First-principles data

orthorhombic calcium bismuth tantalate, ion: O, by: vacancy, directions: 1 by r²SCAN (on a learned potential's structures, which DFT didn't relax again where its forces were small, with any size correction from that potential's own relaxations) => O vacancy migration barrier along the lowest-energy path 0.59 eV
LuMoO4 (lutetium molybdenum oxide) (#13) by r²SCAN+rVV10 => mean atomic volume 11.6 Å3/atom
Sc-In-Bi compound Sc5In2Bi2 (#64) by DFT-r2SCAN (remark: the magnetic order is undecided) => net spin moment 0.09 μB per atom
Zr2CoCuGe2 (zirconium cobalt copper germanide) (#26), (102)-oriented surface by r²SCAN+rVV10 => surface energy 1.95 J/m²